Relaxed structures from a DFT study of the aqueous cleavage of the Si-O bond of Si(CF3)(OH)2-OSiH3 (a cluster model of a low-k film or a silane's monolayer) by HF2⁻; 3 further explicit waters

They can include metastable forms and fragments. Learned potentials proposed many of the starting structures.

The reactants' complex (1 C, 5 F, 12 H, 6 O and 2 Si atoms, charge -1, singlet), relaxed in B3LYP-D4 in a continuum of water:
26
pbc="F F F"
O 0.443 1.468 0.665
Si -0.512 1.23 -0.614
O 0.11 0.43 -1.864
C -2.064 0.253 0.002
F -2.701 0.876 1.035
F -1.761 -0.997 0.449
F -3.006 0.085 -0.967
O -1.104 2.64 -1.127
Si -1.617 4.19 -0.889
F 3.548 -1.008 -0.011
F 2.09 -0.232 1.618
O 0.141 -3.52 -0.033
O 0.599 -2.305 2.376
O 1.472 -1.772 -1.662
H 1.083 0.784 1.022
H 0.63 -0.434 -1.762
H -3.061 4.176 -0.558
H -1.393 4.944 -2.143
H -0.852 4.805 0.22
H 2.913 -0.653 0.733
H 0.564 -4.391 0
H 0.286 -3.127 0.866
H -0.22 -1.951 2.754
H 1.137 -1.511 2.139
H 2.28 -1.551 -1.155
H 0.992 -2.43 -1.096

The products' complex (1 C, 5 F, 12 H, 6 O and 2 Si atoms, charge -1, singlet), relaxed in B3LYP-D4 in a continuum of water:
26
pbc="F F F"
O 1.059 2.488 -2.201
Si 0.342 1.418 -1.144
O 0.775 -0.185 -1.021
C -0.967 0.946 -2.566
F -1.887 -0.001 -2.179
F -1.728 2.003 -2.999
F -0.408 0.431 -3.707
O -0.837 -1.884 0.325
Si -2.492 -1.863 0.344
F -0.924 1.924 -0.211
F 1.414 1.884 0.131
O 0.878 -1.399 2.498
O 2.804 -0.998 0.589
O 0.751 1.362 2.747
H 1.807 2.988 -1.842
H -0.331 -1.27 -0.269
H -2.887 -2.766 1.449
H -3.018 -0.501 0.604
H -3.061 -2.369 -0.929
H 2.203 -1.23 1.343
H 0.198 -1.621 1.826
H 1.561 -0.416 -0.46
H 3.164 -1.844 0.282
H 0.763 -0.432 2.654
H -0.134 1.72 2.914
H 0.955 1.616 1.822

An intermediate (1 C, 5 F, 12 H, 6 O and 2 Si atoms, charge -1, singlet), relaxed in B3LYP-D4 in a continuum of water:
26
pbc="F F F"
O 0.694 -1.343 0.203
Si -0.776 -0.528 0.115
O -0.845 1.015 -0.56
C -1.062 -1.288 -1.701
F -0.128 -0.926 -2.642
F -1.063 -2.661 -1.731
F -2.265 -0.931 -2.259
O -2.165 -1.273 0.642
Si -3.002 -1.381 2.055
F -0.506 0.164 1.699
F 2.359 3.213 -0.023
O 1.528 1.796 -1.762
O 2.805 -0.561 -1.423
O 1.618 1.874 2.324
H 1.146 -1.268 1.057
H -0.86 1.738 0.087
H -2.175 -1.988 3.127
H -4.176 -2.251 1.803
H -3.478 -0.048 2.501
H 2.007 2.602 -0.792
H 2.054 0.951 -1.727
H 0.627 1.531 -1.456
H 2.87 -1.112 -2.218
H 2.067 -0.953 -0.899
H 0.873 1.291 2.083
H 1.855 2.337 1.496

An intermediate (1 C, 5 F, 12 H, 6 O and 2 Si atoms, charge -1, singlet), relaxed in B3LYP-D4 in a continuum of water:
26
pbc="F F F"
O -1.617 0.587 -0.314
Si -1.035 -0.839 0.263
O -0.145 -0.961 1.637
C -2.707 -1.191 1.248
F -2.988 -0.251 2.206
F -3.825 -1.225 0.454
F -2.719 -2.388 1.918
O 0.562 -0.635 -0.79
Si 1.23 -1.715 -1.897
F 1.786 1.386 -0.341
F -1.256 -2.201 -0.64
O 2.499 -0.223 1.703
O -0.172 2.12 -2.086
O 0.028 2.646 1.359
H -1.12 1.103 -0.996
H 0.823 -0.755 1.638
H 1.473 -3.015 -1.238
H 0.327 -1.872 -3.056
H 2.509 -1.101 -2.318
H 1.118 0.26 -0.601
H 2.412 0.483 1.023
H 2.675 0.244 2.534
H -0.448 3.047 -2.018
H 0.649 2.058 -1.551
H 0.719 2.25 0.785
H -0.78 2.186 1.078
